Simulation summary

Formula & Case & Theory & Remark & Result \\
\hline
EtSH adsorbed on dried amorphous SiO2, with strained, exposed Si and 1.4 free OH per nm² & molecular adsorbate, areal density 0.69 nm⁻² & r²SCAN+rVV10 & one small patch, and a learned potential made the glass; the surface is metastable, as it has a lower form; at best metastable, as a reacted form is lower in r2SCAN+rVV10 & shortest S(adsorbate)-Si(surface) bond length 2.35 Å \\
SF$_{4}$ on clean NiSi(010) (Pnma setting, b the shortest axis) & molecular adsorbate, areal density 0.89 nm⁻² & r²SCAN+rVV10 & the thin slab distorts; the surface is metastable, as it has a lower form; at best metastable, as a reacted form is lower in r2SCAN+rVV10 & shortest S(adsorbate)-Si(surface) bond length 2.43 Å; shortest F(adsorbate)-Ni(surface) bond length 2.06 Å; largest-magnitude change in S-F bond length on adsorption (signed) 0.207 Å \\